crystal & symmetry & method & ionization potential (IP) [eV] \\
\hline
Sc17Ti4Ta4C21(10-1) & P-1 & DFT-r2SCAN & 2.91 \\